the gas-phase reaction CrI3 → CrI2 + I was studied in CCSD(T)//PBE0-D3(BJ) (remark: a large T1 diagnostic; the program warned about an electronic state), where its bond dissociation enthalpy at 298 K equals 164.0 kJ/mol. Within CCSD(T)//PBE0-D3(BJ), the gas-phase reaction Fe(C6H6)(dmbd) → Fe(C6H6) + dmbd (dmbd: 2,3-dimethylbutadiene) (remark: not checked against measurements; a large T1 diagnostic; the program warned about an electronic state) is found to have a bond dissociation enthalpy at 298 K of 297.6 kJ/mol.